zinc-blende GaAs in F-43m, Be on Ga's site next to interstitial Li, charge 0, atom: As with 1 Be at 2.35 Å, 3 Ga at 2.46 to 2.49 Å and 1 Li at 2.68 Å, 2.3 Å from the defect | HSE06 ΔSCF on r2SCAN geometries (remark: such values missed their lab check; one k-point can split like atoms by about 0.3 eV) | As 3d core-electron binding energy shift (ΔCEBE) relative to the pristine lattice -0.09 eV